Calculated properties

* Mg2ZnO3 [Immm]: hybrid DFT (HSE06) E_form -1.9 eV per atom
* AgMn₂InTe₄ [I4̄2m]: MS0 volume 32 Å³/atom
* In₂TeMoO₈ [Cmmm]: r²SCAN+D3(BJ) E_form -1.7 eV per atom
* NaGaI₄ [I4̄]: MACE-MPA-0 (machine-learned potential) K0 3 GPa